Computed values

Q: What does DFT (r2SCAN) give for wurtzite-stannite copper zinc germanium sulfide (Pmn2$_1$) (-0.8% uniaxial deformation along [010])?
A: The longest distance from Cu to its first shell of neighbours is 2.300 Å and the mean transverse strain is 0.231 %.

Q: What does DFT (r2SCAN) give for Cu$_4$P$_3$S$_4$ (P-1) (biaxially strained by -1.6% in the (001) plane)?
A: The longest distance from Cu to its first shell of neighbours is 2.941 Å and the strain normal to the (001) plane is 1.537 %.

Task: estimate the DFT (r2SCAN) result for V$_3$CuO$_8$ (C2/m) (biaxially strained by +1% in the (010) plane).
Answer: longest distance from Cu to its first shell of neighbours 1.889 Å and strain normal to the (010) plane -0.559 %

Q: What does DFT-PBEsol give for PtCu3 (Pmm2) (-1% uniaxial strain along [010])?
A: The longest distance from Cu to its first shell of neighbours is 2.753 Å and the mean transverse strain is 0.285 %.

Task: estimate the DFT (r2SCAN) result for copper molybdate-III (P-1) (biaxially strained by +2% in the (001) plane).
Answer: longest distance from Cu to its first shell of neighbours 2.007 Å and strain normal to the (001) plane -1.775 %

Q: What does hybrid DFT (HSE06) give for CuBS$_2$ (P2$_1$) (-0.75% uniaxial deformation along [001])?
A: The longest distance from Cu to its first shell of neighbours is 2.752 Å and the mean transverse strain is 0.091 %.

Task: estimate the DFT (r2SCAN) result for Co$_2$PtCuO$_4$ (P2/c) (under an applied pressure of 4 GPa).
Answer: longest distance from Cu to its first shell of neighbours 1.913 Å and change in volume -1.758 %

Task: estimate the DFT (r2SCAN) result for BaCu2Se2 (Pnma).
Answer: longest distance from Cu to its first shell of neighbours 2.738 Å

Task: estimate the DFT (r2SCAN) result for Ba2CuO3 (Immm) (+2.4% uniaxial strain along [010]).
Answer: longest distance from Cu to its first shell of neighbours 2.107 Å and mean transverse strain -0.641 %

Q: What does r2SCAN+D3(BJ) give for C$_{12}$H$_{12}$Br$_4$CuN$_2$ (P-1) (under an applied pressure of 8 GPa)?
A: The longest distance from Cu to its first shell of neighbours is 2.427 Å and the change in volume is -21.32 %.

Task: estimate the DFT (r2SCAN) result for Au3Cu (Pmmn).
Answer: longest distance from Cu to its first shell of neighbours 2.861 Å

Task: estimate the DFT (r2SCAN) result for Al$_4$CuRu (C2/m) (+1.5% uniaxial deformation along [100]).
Answer: longest distance from Cu to its first shell of neighbours 3.153 Å and mean transverse strain -0.512 %

Q: What does DFT (r2SCAN) give for Cu$_2$ScHfSi$_2$ (P2$_1$/m) (biaxially strained by -2.4% in the (100) plane)?
A: The longest distance from Cu to its first shell of neighbours is 3.041 Å and the strain normal to the (100) plane is 1.694 %.

Q: What does DFT-PBEsol give for GdCu2 (Imma)?
A: The longest distance from Cu to its first shell of neighbours is 3.095 Å.

Task: estimate the DFT (r2SCAN) result for Ti2CuAl (P21/m) (+2.4% uniaxial strain along [100]).
Answer: longest distance from Cu to its first shell of neighbours 3.135 Å and mean transverse strain -0.735 %

Q: What does DFT-PBEsol give for Cu$_5$AgNi$_2$ (C2/m) (biaxially strained by +2% in the (010) plane)?
A: The longest distance from Cu to its first shell of neighbours is 2.729 Å and the strain normal to the (010) plane is -1.514 %.